At the r²SCAN level, intermetallic Ta2W [#129] shows a density of 17.54 g/cm³, a mean distance to the nearest neighbour of 2.800 Å, a lattice constant a of 3.231 Å, a lattice constant c of 9.898 Å and a mean distance from the W site to its 14 nearest neighbours of 2.976 Å. According to HSE06+D3, Sc2InGaS6 [Pm] has a density of 3.236 g/cm³, a mean distance to the nearest neighbour of 2.388 Å, a lattice constant a of 6.330 Å, a lattice constant b of 3.768 Å, a lattice constant c of 10.14 Å and a β of the conventional cell of 97.79 °. According to HSE, Pb6HgSTe6 [#160] has a density of 8.217 g/cm³, a mean distance to the nearest neighbour of 3.158 Å, a lattice constant a of 4.513 Å, a lattice constant c of 77.03 Å and a mean distance from the Hg site to its 6 nearest neighbours of 3.086 Å. According to HSE06+D3, aluminum monosulfide [#42] has a density of 2.204 g/cm³, a mean distance to the nearest neighbour of 2.301 Å, a lattice constant a of 3.551 Å, a lattice constant b of 16.33 Å, a lattice constant c of 6.136 Å and a mean distance from the Al site to its first shell of neighbours of 2.301 Å. At the GGA-PBEsol level, ordered In0.5Al0.5S [#9] shows a density of 3.713 g/cm³, a mean distance to the nearest neighbour of 2.389 Å, a lattice constant a of 9.081 Å, a lattice constant b of 8.976 Å, a lattice constant c of 6.047 Å and a β of the conventional cell of 131.7 °. According to r²SCAN, intermetallic YScPd2 [#225] has a density of 7.312 g/cm³, a mean distance to the nearest neighbour of 2.946 Å, a lattice constant a of 6.804 Å and a mean distance from the Pd site to its 8 nearest neighbours of 2.946 Å. According to GGA-PBEsol, calcium yttrium silver germanide (CaYAg2Ge2) [#164] has a density of 6.460 g/cm³, a mean distance to the nearest neighbour of 2.759 Å, a lattice constant a of 4.460 Å, a lattice constant c of 7.310 Å and a mean distance from the Ag site to its 3 nearest neighbours of 2.579 Å. At the r²SCAN level, Pb2Zn5S5Te2 [#160] shows a density of 5.295 g/cm³, a mean distance to the nearest neighbour of 2.476 Å, a lattice constant a of 4.042 Å, a lattice constant c of 76.93 Å and a mean distance from the Pb site to its 4 nearest neighbours of 2.855 Å. At the r²SCAN level, HfWGe2Si2 [#99] shows a density of 10.10 g/cm³, a mean distance to the nearest neighbour of 2.662 Å, a lattice constant a of 3.289 Å, a lattice constant c of 8.566 Å and a mean distance from the Hf site to its 10 nearest neighbours of 2.849 Å. According to r2SCAN+rVV10, MgSn3O4 [Amm2] has a density of 5.401 g/cm³, a mean distance to the nearest neighbour of 2.090 Å, a lattice constant a of 3.832 Å, a lattice constant b of 7.484 Å, a lattice constant c of 9.530 Å and a mean distance from the Mg site to its 4 nearest neighbours of 1.998 Å. At the r²SCAN level, intermetallic Pt2CuAl [#139] shows a density of 14.49 g/cm³, a mean distance to the nearest neighbour of 2.637 Å, a lattice constant a of 4.009 Å, a lattice constant c of 6.854 Å and a shortest distance from Pt to another atom of 2.637 Å. At the r²SCAN level, Ca2CdNSb [P4/mmm] shows a density of 5.068 g/cm³, a mean distance to the nearest neighbour of 2.540 Å, a lattice constant a of 4.899 Å, a lattice constant c of 4.483 Å and a mean distance from the Cd site to its 2 nearest neighbours of 2.242 Å. At the r²SCAN level, lanthanum gold copper germanide (La2AuCuGe2) [#187] shows a density of 8.182 g/cm³, a mean distance to the nearest neighbour of 2.779 Å, a lattice constant a of 4.402 Å, a lattice constant c of 8.266 Å and a mean distance from the Au site to its 3 nearest neighbours of 2.542 Å. At the r²SCAN level, Si2GeS6 [Fdd2] shows a density of 2.265 g/cm³, a mean distance to the nearest neighbour of 2.146 Å, a lattice constant a of 10.80 Å, a lattice constant b of 22.41 Å, a mean distance from Ge to its 4 nearest neighbours of 2.232 Å and a mean distance from Si to its 4 nearest neighbours of 2.139 Å. According to rVV10, Ga2IBr3 [Cm] has a density of 4.048 g/cm³, a mean distance to the nearest neighbour of 2.465 Å, a lattice constant a of 10.17 Å, a lattice constant b of 7.859 Å, a lattice constant c of 5.295 Å and a β of the conventional cell of 101.2 °. At the r²SCAN level, yttrium palladium germanide (YPd5Ge) [#123] shows a density of 9.806 g/cm³, a mean distance to the nearest neighbour of 2.607 Å, a lattice constant a of 4.052 Å, a lattice constant c of 7.155 Å and a mean distance from the Ge site to its 8 nearest neighbours of 2.503 Å.